* CuPdCo2O (space group P4/mmm, no. 123): DFT-r2SCAN (remark: doubtful: the cell isn't fully relaxed) density of states within about 0.4 eV of the Fermi level 1.082 states/eV per atom, spin polarisation near the Fermi level -78.56 %, largest spin moment on one atom 1.695 μB, energy of mixing from Pd3CuO and Co3CuO in the Pm-3m structure 32.71 meV/atom
* Ru2AlSi (space group P4/mmm), Pt substituting for Ru, 1 in 16: r2SCAN+rVV10 (remark: doubtful) density of states within about 0.4 eV of the Fermi level 0.271 states/eV per atom